## P at the (20-21)[1-210] symmetric tilt grain boundary in hcp Ru, substituting for Ru 1.2 Å from the boundary plane, one solute atom per 0.72 nm²
r²SCAN results
remark: this method missed its lab check
segregation energy from a substitutional site in bulk Ru (negative if bound): -1.37 eV